First-principles data

Task: estimate the optB86b-vdW on r2SCAN geometries result for Cd on Ir's site in IrAl [Pm-3m] (remark: not checked against measurements).
Answer: dissolution energy of Cd with elemental bulk Cd and Ir as reference states 3.10 eV

Q: What does r2SCAN+rVV10 give for one HF molecule in glassy GeSe$_2$ (at the minimum-energy site of one simulation cell, centre 3.02 Å from the closest atom of the guest-free glass, closest contact H···Se = 2.25 Å) (remark: not checked against measurements; a learned potential made the glass)?
A: The dissolution energy (referenced to the free gas, negative if favorable) is -0.44 eV and the ZPE correction to the solution energy is 0.04 eV.

Q: What does r2SCAN+rVV10 on rescaled r2SCAN geometries give for P at a vacancy trap on the Al sublattice of intermetallic Ni$_2$Al$_3$ [P$\bar{3}$m1] (lowest-energy Al site, P coordinated by 5 Ni and 6 Al, vacancy formation energy included, P from PH$_3$ releasing H$_2$, Al referenced to the pure element) (remark: not checked against measurements)?
A: The E$_{sol}$ (no ZPE) is 0.28 eV and the impurity solution energy after r2SCAN zero-point correction is 0.08 eV.

Task: estimate the DD-PBE0 on r2SCAN geometries result for an excess Ag atom in non-crystalline HfSiO$_4$ (in the 0 charge state, mean over the most stable site of each cell) (remark: not checked against measurements; a learned potential made the glass; an electronic state is unsure).
Answer: dissolution energy with respect to a free Ag atom -0.20 eV

Task: estimate the RPBE on r2SCAN geometries result for substitutional Os on the C site in molybdenum monocarbide (MoC) [P$\bar{6}$m2] (element-rich limits at μ$_i$ = μ$_i$(pure element) or where a vacancy formation energy reaches zero, other compounds neglected) (remark: not checked against measurements).
Answer: dissolution energy of Os from bulk Os (Mo-rich) 6.80 eV and dissolution energy of Os from bulk Os (C-rich) 7.17 eV

Task: estimate the RPBE on r2SCAN geometries result for substitutional Ir on the Ta site in tantalum disilicide (TaSi$_2$) [P6$_2$22] (remark: not checked against measurements).
Answer: dissolution energy of Ir with elemental bulk Ir and Ta as reference states 1.24 eV

Q: What does optB86b-vdW on r2SCAN geometries give for substitutional Y on the Al site in niobium trialuminide (NbAl$_3$) [I4/mmm] (lowest of the nonequivalent sites, elemental-reference or zero-vacancy-energy bounds for the rich limits, equilibrium with other compounds disregarded) (remark: not checked against measurements)?
A: The dissolution energy of Y from bulk Y (Nb-rich) is 1.04 eV and the dissolution energy of Y from bulk Y (Al-rich) is 1.60 eV.

Q: What does PBEsol on rescaled r2SCAN geometries give for an interstitial C atom in tantalum mononitride (TaN) [P$\bar{6}$2m] (energetically most favorable site, C supplied by CH$_4$ precursor, H$_2$ given off) (remark: not checked against measurements; the lowest interstitial has a host atom off its site, which may take a high barrier to reach; in the undisturbed crystal it would dissolve less, bind to vacancies much more strongly and perhaps move faster)?
A: The E$_{sol}$ (no ZPE) is 3.35 eV and the impurity solution energy after r2SCAN zero-point correction is 2.83 eV.

Task: estimate the DD-PBE0 on r2SCAN geometries result for an excess Co atom in non-crystalline TiSi$_2$O$_6$ (net charge +2, Fermi energy at midgap, cell average over ground-state sites) (remark: not checked against measurements; a learned potential made the glass; the glass settled further in some cells).
Answer: dissolution energy with respect to a free Co atom -4.66 eV

Q: What does r2SCAN+rVV10 give for one H2 molecule in amorphous Hf2Si2O5N2 (at one cell's lowest site, centred 2.58 Å from the nearest atom of the undisturbed glass, closest contact H to O 2.39 Å) (remark: not checked against measurements; a learned potential made the glass)?
A: The dissolution energy (referenced to the free gas, negative if favorable) is -0.01 eV and the ZPE correction to the solution energy is 0.09 eV.

Task: estimate the HSE06 on r2SCAN geometries result for an excess In atom in non-crystalline Y$_2$O$_3$ (net charge +1, Fermi energy at midgap, cell average over ground-state sites) (remark: not checked against measurements; a learned potential made the glass; the glass settled further in some cells).
Answer: dissolution energy with respect to a free In atom -1.91 eV

Q: What does PBEsol on r2SCAN geometries give for an excess Li atom in non-crystalline TiB$_2$ (initially placed in the largest voids and relaxed, averaged over sites) (remark: not checked against measurements; a learned potential made the glass; the glass settled further at some sites)?
A: The solution energy referenced to bulk Li is -0.33 eV.

Q: What does r2SCAN meta-GGA give for an excess Nb atom in non-crystalline Ta$_{40}$W$_{35}$Si$_{25}$ (initially placed in the largest voids and relaxed, averaged over sites) (remark: not checked against measurements; a learned potential made the glass; the glass settled further at some sites)?
A: The solution energy referenced to bulk Nb is 1.26 eV.

Task: estimate the PBEsol on r2SCAN geometries result for substitutional Rh on the Si site in iridium monosilicide (IrSi) [Pnma] (element-rich limits at μ$_i$ = μ$_i$(pure element) or where a vacancy formation energy reaches zero, other compounds neglected) (remark: not checked against measurements).
Answer: dissolution energy of Rh from bulk Rh (Ir-rich) 1.80 eV and dissolution energy of Rh from bulk Rh (Si-rich) 3.26 eV

Q: What does optB86b-vdW on r2SCAN geometries give for substitutional Cr on the Mo site in dimolybdenum nitride (Mo$_2$N) [I4$_1$/amd] (remark: not checked against measurements; the host's order may not be its lowest; the perfect host can distort, which makes this less sure; may not be converged with the cell's size)?
A: The dissolution energy of Cr with elemental bulk Cr and Mo as reference states is -0.12 eV.

Task: estimate the r2SCAN+rVV10 on rescaled r2SCAN geometries result for B at a vacancy trap on the Nb sublattice of niobium(IV) carbide (NbC) [Fm$\bar{3}$m] (3-fold C-coordinated B, relative to the defect-free host, chemical potentials of α-rhombohedral B and pure Nb) (remark: not checked against measurements; the defect's cell may have distorted, which slightly raises its energy).
Answer: E$_{sol}$ (no ZPE) 4.66 eV

Q: What does r2SCAN meta-GGA give for ruthenium interstitial in hydrogenated SiCN glass, 21 at.% hydrogen (net charge +3, Fermi energy at midgap, cell average over ground-state sites) (remark: not checked against measurements; the glass is a bond-switching model; charge or spin leaves the guest in some cells; the guest binds to a flaw of the glass in some cells; the glass settled further in some cells)?
A: The solution energy referenced to bulk Ru is 5.74 eV and the dissolution energy with respect to a free Ru atom is -0.54 eV.

Task: estimate the RPBE on rescaled r2SCAN geometries result for an interstitial F atom in Ti$_2$AlC (titanium aluminum carbide) [P6$_3$/mmc] (F incorporated from HF with loss of H$_2$, at its preferred site coordinated to 3 Al and 2 Ti) (remark: not checked against measurements).
Answer: E$_{sol}$ (no ZPE) 0.12 eV and impurity solution energy after r2SCAN zero-point correction 0.05 eV

Q: What does PBEsol on r2SCAN geometries give for substitutional Pd on the Mo site in molybdenum disilicide (MoSi$_2$) [I4/mmm] (remark: not checked against measurements; may not be converged with the cell's size)?
A: The dissolution energy of Pd with elemental bulk Pd and Mo as reference states is 2.05 eV.

Task: estimate the optB86b-vdW on r2SCAN geometries result for substitutional Sn on the Ti site in intermetallic RuTi [Pm$\bar{3}$m] (remark: not checked against measurements).
Answer: dissolution energy of Sn with elemental bulk Sn and Ti as reference states 0.98 eV

Q: What does RPBE on r2SCAN geometries give for Nb on Al's site in Ru2Al3 [I4/mmm] (the lowest of the inequivalent sites) (remark: not checked against measurements)?
A: The dissolution energy of Nb with elemental bulk Nb and Al as reference states is 0.14 eV.

Task: estimate the optB86b-vdW on r2SCAN geometries result for an interstitial Ga atom in ruthenium monosilicide (RuSi) [Pm$\bar{3}$m] (remark: not checked against measurements; it pushes an atom of Si off its site).
Answer: solution energy of Ga relative to bulk Ga 6.22 eV

Q: What does r2SCAN+rVV10 on r2SCAN geometries give for an extra Co atom in amorphous ZrSiO4 (charge -1, Fermi level at mid-gap, mean over cells' lowest sites) (remark: not checked against measurements; a learned potential made the glass)?
A: The solution energy referenced to bulk Co is 3.79 eV and the dissolution energy with respect to a free Co atom is -1.10 eV.

Task: estimate the RPBE on r2SCAN geometries result for an excess Zn atom in non-crystalline Ru$_{46}$W$_{28}$N$_{26}$ (initially placed in the largest voids and relaxed, averaged over sites) (remark: not checked against measurements; a learned potential made the glass; the glass settled further at some sites; an estimate, as the glass settled further at some sites).
Answer: solution energy referenced to bulk Zn 0.34 eV

Task: estimate the r2SCAN meta-GGA result for an interstitial Ar atom in ruthenium metal (Ru) [P6$_3$/mmc] (preferred site, Ar with 4 neighboring Ru, referenced to gas-phase Ar) (remark: not checked against measurements; the small cell strains the interstitial, raising its energy).
Answer: E$_{sol}$ (no ZPE) 14.09 eV and solution energy E$_{sol}$ including zero-point energy 14.16 eV

Q: What does PBEsol on r2SCAN geometries give for a Hf substitutional in gold (Au) [Fm$\bar{3}$m] (remark: not checked against measurements)?
A: The solution energy of Hf relative to bulk Hf is -2.02 eV.

Task: estimate the PBEsol on r2SCAN geometries result for an excess Rh atom dissolved in P-doped SiO2 glass with P:Si of 1:8 (in the 0 charge state, mean over the most stable site of each cell) (remark: not checked against measurements; the glass is a bond-switching model).
Answer: solution energy referenced to bulk Rh 3.73 eV and dissolution energy with respect to a free Rh atom -2.95 eV

Q: What does r2SCAN meta-GGA give for substitutional Ta on the Si site in rhodium silicide (RhSi) [Pnma] (remark: not checked against measurements)?
A: The dissolution energy of Ta with elemental bulk Ta and Si as reference states is 2.15 eV.

Q: What does PBEsol on r2SCAN geometries give for substitutional Pd on the C site in tungsten semicarbide (W$_2$C) [P$\bar{3}$1m] (lowest of the nonequivalent sites, elemental-reference or zero-vacancy-energy bounds for the rich limits, equilibrium with other compounds disregarded) (remark: not checked against measurements)?
A: The dissolution energy of Pd from bulk Pd (W-rich) is 4.88 eV and the dissolution energy of Pd from bulk Pd (C-rich) is 5.09 eV.

Task: estimate the PBEsol on r2SCAN geometries result for substitutional K on the Ti site in Ti$_2$CN [I4$_1$/amd] (ordered alloy) (remark: not checked against measurements).
Answer: dissolution energy of K with elemental bulk K and Ti as reference states 9.05 eV

Task: estimate the RPBE on r2SCAN geometries result for substitutional vanadium on the Rh site in rhodium aluminide (RhAl) [Pm$\bar{3}$m] (element-rich limits at μ$_i$ = μ$_i$(pure element) or where a vacancy formation energy reaches zero, other compounds neglected) (remark: not checked against measurements).
Answer: dissolution energy of V from bulk V (Rh-rich) 1.76 eV and dissolution energy of V from bulk V (Al-rich) 0.18 eV

Q: What does r2SCAN+rVV10 on r2SCAN geometries give for an interstitial Mo impurity in hydrogenated silicon nitride dielectric (amorphous SiN:H, [H] = 20 at.%) (in the 0 charge state, mean over the most stable site of each cell) (remark: not checked against measurements; the glass is a bond-switching model; the glass settled further in some cells)?
A: The solution energy referenced to bulk Mo is 2.35 eV and the dissolution energy with respect to a free Mo atom is -3.64 eV.